Computed values

amorphous Si$_{73}$H$_{27}$ (ρ = 2.156 g/cm³) was studied in r²SCAN+rVV10 (remark: a learned potential made the glass), where its elastic modulus (E) equals 88.0 GPa, its bond length averaged over all bonds equals 2.336 Å, its energy of formation equals 0.217 eV/atom and its hydrostatic pressure equals 2.8 GPa.

Within a learned potential, amorphous 81SiO$_{2}$-11.9Al$_{2}$O$_{3}$-7.1La$_{2}$O$_{3}$ (mol%) is found to have a density ρ of 2.797 g/cm^3, a number of atoms per unit volume of 67.78 atoms/nm³ and a mean cation coordination number of 4.357.

Within r²SCAN+rVV10, amorphous Si$_{67}$N$_{18}$O$_{10}$B$_{5}$ (ρ = 2.483 g/cm³) (remark: a learned potential made the glass) is found to have an elastic modulus (E) of 129 GPa, a bond length averaged over all bonds of 2.067 Å, an energy of formation of -0.530 eV/atom and a hydrostatic pressure of 0.67 GPa.

amorphous 45HfO$_{2}$-39TiO$_{2}$-16ZrO$_{2}$ (mol%) was studied in r²SCAN (remark: a learned potential made the glass), where its total dielectric constant (electronic + ionic) equals 21.9.

Within r²SCAN, amorphous 67.5HfO$_{2}$-18.3La$_{2}$O$_{3}$-14.2BaO (mol%) (remark: a learned potential made the glass) is found to have a total dielectric constant (electronic + ionic) of 18.6.

Within r²SCAN with HSE06's shift, amorphous 50HfO$_{2}$-50SrO (mol%) (remark: a learned potential made the glass) is found to have a calculated Tauc gap of 5.17 eV and a refractive index n at λ = 633 nm of 1.907.

amorphous 58In$_{2}$O$_{3}$·42Ga$_{2}$O$_{3}$ was studied in r²SCAN+rVV10 (remark: a learned potential made the glass), where its density ρ equals 6.256 g/cm^3, its elastic modulus (E) equals 113 GPa, its mean cation coordination number equals 5.17, its bond length averaged over all bonds equals 2.056 Å and its energy of formation equals -1.88 eV/atom.

amorphous As5Se68Te27 was studied in r²SCAN with HSE06's shift (remark: a learned potential made the glass), where its refractive index n at λ = 1550 nm equals 3.536.

amorphous Si$_{0.94}$Ca$_{0.06}$O$_{0.739}$N$_{0.801}$ was studied in r²SCAN+rVV10 (remark: a learned potential made the glass), where its density ρ equals 2.832 g/cm^3, its elastic modulus (E) equals 169 GPa, its mean cation coordination number equals 4.16, its bond length averaged over all bonds equals 1.770 Å and its energy of formation equals -1.92 eV/atom.

Within r²SCAN with HSE06's shift, amorphous Ge$_{44}$Sb$_{14}$Te$_{31}$Se$_{11}$ (remark: a learned potential made the glass) is found to have a refractive index n at λ = 1550 nm of 4.860.

Within r²SCAN, amorphous 64.8HfO$_{2}$-11.7La$_{2}$O$_{3}$-23.5SiO$_{2}$ (mol%) (remark: a learned potential made the glass) is found to have a total dielectric constant (electronic + ionic) of 17.5.

amorphous SiO$_{0.528}$N$_{0.981}$ was studied in r²SCAN (remark: a learned potential made the glass), where its total dielectric constant (electronic + ionic) equals 6.71.

amorphous Zn54In46 oxide was studied in r²SCAN (remark: a learned potential made the glass), where its total dielectric constant (electronic + ionic) equals 14.1.

Within r²SCAN with HSE06's shift, amorphous Si53Sr21Y19Ca7 oxynitride with 17% N (remark: a learned potential made the glass) is found to have a calculated Tauc gap of 5.21 eV and a refractive index n at λ = 633 nm of 1.758.

Within r²SCAN with HSE06's shift, amorphous 27In$_{2}$O$_{3}$-34SnO$_{2}$-14.9Al$_{2}$O$_{3}$-24.1HfO$_{2}$ (mol%) (remark: a learned potential made the glass) is found to have a calculated Tauc gap of 3.04 eV and a refractive index n at λ = 633 nm of 2.000.

amorphous Sb$_{51}$Ge$_{13}$Se$_{36}$ was studied in r²SCAN with HSE06's shift (remark: a learned potential made the glass; this method failed a lab check: Tauc gap, between like materials), where its calculated Tauc gap equals 0.622 eV.

amorphous Zr63Mo22N10Ni5 was studied in r²SCAN (remark: a learned potential made the glass), where its density ρ equals 7.200 g/cm^3, its mean coordination equals 11.9, its bond length averaged over all bonds equals 3.023 Å and its energy of formation equals -0.248 eV/atom.

Within r²SCAN+rVV10, amorphous As$_{22}$In$_{18}$Se$_{60}$ (remark: a learned potential made the glass) is found to have a density ρ of 4.910 g/cm^3, an elastic modulus (E) of 22.4 GPa, a mean coordination of 3.08, a bond length averaged over all bonds of 2.594 Å and an energy of formation of -0.272 eV/atom.

amorphous Zr64Al17Hf14La5 oxynitride with 38% N was studied in r²SCAN (remark: a learned potential made the glass), where its total dielectric constant (electronic + ionic) equals 23.1.

amorphous 68.1Al$_{2}$O$_{3}$-31.9ZrO$_{2}$ (mol%) was studied in r²SCAN with HSE06's shift (remark: a learned potential made the glass), where its calculated Tauc gap equals 5.56 eV and its refractive index n at λ = 633 nm equals 1.809.

Within r²SCAN+rVV10, amorphous 67.8ZnO-23SnO$_{2}$-9.3Al$_{2}$O$_{3}$ (mol%) (remark: a learned potential made the glass) is found to have a density ρ of 5.399 g/cm^3, an elastic modulus (E) of 108 GPa, a mean cation coordination number of 4.62, a bond length averaged over all bonds of 1.974 Å and an energy of formation of -1.92 eV/atom.

amorphous 49Ga$_{2}$O$_{3}$-29Al$_{2}$O$_{3}$-22In$_{2}$O$_{3}$ (mol%) was studied in r²SCAN+rVV10 (remark: a learned potential made the glass), where its density ρ equals 5.128 g/cm^3, its elastic modulus (E) equals 129 GPa, its mean cation coordination number equals 4.83, its bond length averaged over all bonds equals 1.938 Å and its energy of formation equals -2.30 eV/atom.

amorphous 50SnO$_{2}$-30ZnO-20ZrO$_{2}$ (mol%) was studied in r²SCAN (remark: a learned potential made the glass), where its total dielectric constant (electronic + ionic) equals 16.4.

amorphous 47.6SnO$_{2}$-27.5ZnO-19WO$_{3}$-5.8Ga$_{2}$O$_{3}$ (mol%) was studied in r²SCAN with HSE06's shift (remark: a learned potential made the glass), where its calculated Tauc gap equals 3.28 eV and its refractive index n at λ = 633 nm equals 2.042.

amorphous As$_{24}$Ge$_{5}$Se$_{66}$S$_{5}$ was studied in r²SCAN+rVV10 (remark: a learned potential made the glass), where its density ρ equals 4.232 g/cm^3, its elastic modulus (E) equals 14.1 GPa, its mean coordination equals 2.34, its bond length averaged over all bonds equals 2.393 Å and its energy of formation equals -0.0386 eV/atom.

amorphous Ge$_{40}$S$_{37.2}$Se$_{22.8}$ was studied in HSE06 (remark: a learned potential made the glass), where its calculated E$_{gap}$ (excl. tail states) equals 2.39 eV.

amorphous 48.1MgO-19.6Al$_{2}$O$_{3}$-25.3SiO$_{2}$-7Na$_{2}$O (mol%) was studied in r²SCAN with HSE06's shift (remark: a learned potential made the glass), where its calculated Tauc gap equals 5.29 eV and its refractive index n at λ = 633 nm equals 1.596.

amorphous B$_{48}$C$_{37}$H$_{15}$ (ρ = 2.249 g/cm³) was studied in r²SCAN+rVV10 (remark: a learned potential made the glass), where its elastic modulus (E) equals 272 GPa, its mean coordination equals 4.28, its bond length averaged over all bonds equals 1.640 Å, its energy of formation equals 0.277 eV/atom and its hydrostatic pressure equals 5.2 GPa.

Within r²SCAN+rVV10, amorphous Hf64Sc28Zr8 oxynitride with 22% N (remark: a learned potential made the glass) is found to have a density ρ of 7.963 g/cm^3, an elastic modulus (E) of 150 GPa, a mean cation coordination number of 5.96, a bond length averaged over all bonds of 2.118 Å and an energy of formation of -3.27 eV/atom.

amorphous 78SiO$_{2}$-22CaO (mol%) was studied in r²SCAN (remark: a learned potential made the glass), where its total dielectric constant (electronic + ionic) equals 5.65.

Within r²SCAN with HSE06's shift, amorphous 88SiO$_{2}$·12ZrO$_{2}$ (remark: a learned potential made the glass) is found to have a calculated Tauc gap of 6.54 eV and a refractive index n at λ = 633 nm of 1.512.

Within r²SCAN with HSE06's shift, amorphous Zr69Mg31 oxide (remark: a learned potential made the glass) is found to have a calculated Tauc gap of 5.21 eV and a refractive index n at λ = 633 nm of 2.084.